First-principles data

Crystal; Symmetry; Case; Theory; Remark; Result
rutile SnO2; P42/mnm; Fe on Sn's site, net spin 3 μB at charge +1 and 4 μB at charge 0; r2SCAN + one-dimensional multiphonon theory with HSE06 coupling; "a lower electronic state was found; other routes probably dominate; such values missed their lab check badly, and real capture can be far faster"; hole capture cross section by direct multiphonon emission at room temperature for the defect in charge state 0 5.1e-18 cm²
bixbyite In2O3; Ia-3; Te on O's site, net spin 1 μB at charge +3 and 0 μB at charge +2, in a metastable form at charge +2; HSE06 + one-dimensional multiphonon theory; "it has rearranged away from the named sites; one charge is never the lowest (negative U); from an extrapolated curve; such values missed their lab check badly, and real capture can be far faster"; "direct multiphonon electron capture cross-section at room temperature, charge state +3 2.9e-14 cm²; direct multiphonon electron capture cross-section at 150 K, charge state +3 7e-14 cm²; direct multiphonon electron capture cross-section at 450 K, charge state +3 1.7e-14 cm²; electron capture coefficient C_n at room temperature by direct multiphonon capture, initial charge state +3 7.4e-07 cm³/s; thermal activation energy of σ_n near 300 K, electron capture at q = +3 -0.03 eV"
baddeleyite-type hafnium oxide; -; defect pair of a H interstitial and Y replacing Hf, μ_tot(q = -1) = 1 μB, μ_tot(q = -2) = 0 μB, q = -1 in a metastable atomic configuration; HISS + one-dimensional multiphonon theory with HSE06 coupling; "one charge is never the lowest (negative U); the pair isn't bound at some charges; the host also self-traps holes; other routes probably dominate; depends on where the coupling is taken; such values missed their lab check badly, and real capture can be far faster"; hole capture cross section by direct multiphonon emission at room temperature for the defect in charge state -2 4e-18 cm²
β-silicon nitride; -; defect pair of a H interstitial and Ti replacing Si, μ_tot(q = 0) = 1 μB, μ_tot(q = -1) = 0 μB, q = -1 in a metastable atomic configuration; HISS + one-dimensional multiphonon theory with HSE06 coupling; "a lower electronic state was found; such values missed their lab check badly, and real capture can be far faster"; direct multiphonon electron capture cross-section at room temperature, charge state 0 7e-15 cm²
monoclinic zirconia; -; Sn replacing Zr, net spin moment: 0 μB for charge 0, 1 μB for charge -1; DD-r2SCAN + one-dimensional multiphonon theory with HSE06 coupling; "one charge is never the lowest (negative U); from an extrapolated curve; near or past the s-wave limit, so it only shows fast capture; such values missed their lab check badly, and real capture can be far faster"; direct multiphonon electron capture cross-section at room temperature, charge state 0 1.4e-13 cm²
beta-Ga2O3; C2/m; Ca on Ga's site next to a vacancy of Ga, on the Ga site with 4 O neighbours at a mean 1.84 Å and the Ga site with 6 O neighbours at a mean 2.00 Å, net spin 1 μB at charge +1 and 2 μB at charge 0; HSE06 + one-dimensional multiphonon theory; "the same atoms are lower as another defect; the spin is unsure; may be a broken-symmetry spin state; the host also self-traps holes; such values missed their lab check badly, and real capture can be far faster"; "hole capture cross section by direct multiphonon emission at room temperature for the defect in charge state 0 1.2e-15 cm²; hole capture cross section by direct multiphonon emission at 150 K for the defect in charge state 0 1.9e-15 cm²; hole capture cross section by direct multiphonon emission at 450 K for the defect in charge state 0 8.4e-16 cm²; hole trapping coefficient at room temperature via direct multiphonon emission, trap charge state 0 prior to capture 7.1e-09 cm³/s; E_a of the hole-capture cross-section σ_p(T) around 300 K (initial charge state q = 0) -0.02 eV"
alpha-Al2O3; R-3c; C on O's site next to interstitial H, net spin 1 μB at charge 0 and 0 μB at charge -1; r2SCAN + one-dimensional multiphonon theory with HSE06 coupling; "other routes probably dominate; depends on where the coupling is taken; such values missed their lab check badly, and real capture can be far faster"; hole capture cross section by direct multiphonon emission at room temperature for the defect in charge state -1 3.1e-17 cm²
hexagonal germanium dioxide; -; P replacing Ge, net spin moment: 1 μB for charge 0, 0 μB for charge -1; r2SCAN + one-dimensional multiphonon theory with HSE06 coupling; "one charge is never the lowest (negative U); near or past the s-wave limit, so it only shows fast capture; such values missed their lab check badly, and real capture can be far faster"; direct multiphonon electron capture cross-section at room temperature, charge state 0 9.9e-14 cm²
w-aluminum nitride; -; defect pair of a H interstitial and Mg replacing Al, net spin moment: 1 μB for charge -1, 0 μB for charge -2; HSE06 + one-dimensional multiphonon theory; "one charge is never the lowest (negative U); the pair isn't bound at some charges; such values missed their lab check badly, and real capture can be far faster"; "direct multiphonon electron capture cross-section at room temperature, charge state -1 1.4e-18 cm²; direct multiphonon electron capture cross-section at 150 K, charge state -1 2.1e-19 cm²; direct multiphonon electron capture cross-section at 450 K, charge state -1 4.7e-18 cm²; electron capture coefficient C_n at room temperature by direct multiphonon capture, initial charge state -1 2.9e-11 cm³/s; thermal activation energy of σ_n near 300 K, electron capture at q = -1 0.08 eV"
α-quartz silica; -; defect pair of F replacing O and C replacing Si, μ_tot(q = +1) = 0 μB, μ_tot(q = 0) = 1 μB, q = +1 in a metastable atomic configuration; HSE06 + one-dimensional multiphonon theory; "it has rearranged away from the named sites; such values missed their lab check badly, and real capture can be far faster"; "hole capture cross section by direct multiphonon emission at room temperature for the defect in charge state 0 3.5e-22 cm²; hole capture cross section by direct multiphonon emission at 150 K for the defect in charge state 0 2.2e-22 cm²; hole capture cross section by direct multiphonon emission at 450 K for the defect in charge state 0 1e-21 cm²; hole trapping coefficient at room temperature via direct multiphonon emission, trap charge state 0 prior to capture 2e-15 cm³/s; E_a of the hole-capture cross-section σ_p(T) around 300 K (initial charge state q = 0) 0.05 eV"
wurtzite gallium nitride; P63mc; defect pair of Be replacing Ga and B replacing Ga, net spin moment: 1 μB for charge 0, 0 μB for charge -1; HSE06 + one-dimensional multiphonon theory; "the pair isn't bound at some charges; the carrier changes its orbital on the way; from an extrapolated curve; other routes probably dominate; such values missed their lab check badly, and real capture can be far faster"; "hole capture cross section by direct multiphonon emission at room temperature for the defect in charge state -1 5.5e-15 cm²; hole capture cross section by direct multiphonon emission at 150 K for the defect in charge state -1 1.1e-14 cm²; hole capture cross section by direct multiphonon emission at 450 K for the defect in charge state -1 3.6e-15 cm²; hole trapping coefficient at room temperature via direct multiphonon emission, trap charge state -1 prior to capture 5.6e-08 cm³/s; E_a of the hole-capture cross-section σ_p(T) around 300 K (initial charge state q = -1) -0.03 eV"
4H-SiC; P63mc; Cl on C's site next to interstitial H, on the quasi-cubic site of C, net spin 0 μB at charge +2 and 1 μB at charge +1; r2SCAN + one-dimensional multiphonon theory with HSE06 coupling; "depends on the cell's size; other routes probably dominate; such values missed their lab check badly, and real capture can be far faster"; hole capture cross section by direct multiphonon emission at room temperature for the defect in charge state +1 3.7e-23 cm²